Simulation summary

OsP<sub>2</sub>(101) grown on Ge(100)
functional: r2SCAN+rVV10
interfacial work of separation: 2.16 J m-2
closest atomic contact across the interface: 2.55 Å
interfacial dipole shift: 0.104 eV

FeRh(110) grown on CrO<sub>2</sub>(100)
functional: r2SCAN+rVV10
interfacial work of separation: 2.56 J m-2
closest atomic contact across the interface: 1.82 Å
contact potential difference Φ(film) − Φ(substrate): -1.64 eV

I41/amd Sn(110) on P3121 AlPO4(0001)
functional: r2SCAN+rVV10
remark: this method failed a lab check: work of separation
interfacial work of separation: 0.694 J m-2

TiRe(100) grown on TiC(100)
functional: r2SCAN+rVV10
interfacial work of separation: 6.10 J m-2
closest atomic contact across the interface: 1.99 Å
contact potential difference Φ(film) − Φ(substrate): -0.175 eV

Pd(100) grown on LaInO<sub>3</sub>(100)
functional: r2SCAN+rVV10
remark: this method failed a lab check: work of separation
interfacial work of separation: 1.76 J m-2

Bi<sub>2</sub>Al<sub>4</sub>O<sub>9</sub>(100) grown on LiAlGe(110)
functional: r2SCAN+rVV10
interfacial work of separation: 1.16 J m-2
closest atomic contact across the interface: 1.76 Å
interfacial dipole shift: -0.630 eV

Na(110) coating on ZrN(110)
functional: r2SCAN+rVV10
interfacial work of separation: 1.43 J m-2
work of adhesion W<sub>ad</sub> (at most 2γ_metal): 0.526 J m-2
Young's contact angle: 0 deg
equilibrium interfacial distance d<sub>0</sub>: 2.14 Å

cubic C(100) grown on SrAl<sub>4</sub>O<sub>7</sub>(001)
functional: r2SCAN+rVV10
interfacial work of separation: 2.77 J m-2
closest atomic contact across the interface: 1.25 Å

AgGaTe<sub>2</sub>(101) grown on ZrGeO<sub>4</sub>(112)
functional: r2SCAN+rVV10
interfacial work of separation: 0.559 J m-2
closest atomic contact across the interface: 1.85 Å
interfacial dipole shift: -0.490 eV

Cr(110) coating on Mo<sub>2</sub>C(101)
functional: r2SCAN+rVV10
interfacial work of separation: 4.18 J m-2
work of adhesion W<sub>ad</sub> (at most 2γ_metal): 4.18 J m-2
Young's contact angle: 70.5 deg
equilibrium interfacial distance d<sub>0</sub>: 1.51 Å

F-43m ZnTe(110) on P63/mmc ScAl3C3(0001)
functional: r2SCAN+rVV10
interfacial work of separation: 1.54 J m-2
closest atomic contact across the interface: 2.10 Å
interfacial dipole shift: 3.22 eV

Al(100) grown on BeO<sub>2</sub>H<sub>2</sub>(001)
functional: r2SCAN+rVV10
remark: this method failed a lab check: work of separation
interfacial work of separation: 0.274 J m-2

tetragonal MoO<sub>2</sub>(100) grown on InTaO<sub>4</sub>(010)
functional: r2SCAN+rVV10
remark: this method failed a lab check: work of separation
interfacial work of separation: 1.19 J m-2

P4/mmm MnIr(110) on Cmcm TiSi2(021)
functional: r2SCAN+rVV10
interfacial work of separation: 4.47 J m-2
closest atomic contact across the interface: 2.26 Å
contact potential difference Φ(film) − Φ(substrate): -0.00894 eV

Au(111) grown on Pd<sub>3</sub>P<sub>2</sub>S<sub>8</sub>(0001)
functional: r2SCAN+rVV10
remark: this method failed a lab check: work of separation
interfacial work of separation: 0.169 J m-2

DyH<sub>2</sub>(110) grown on InGaSb<sub>2</sub>(112) [zincblende (110)]
functional: r2SCAN+rVV10
remark: this method failed a lab check: work of separation
interfacial work of separation: 1.05 J m-2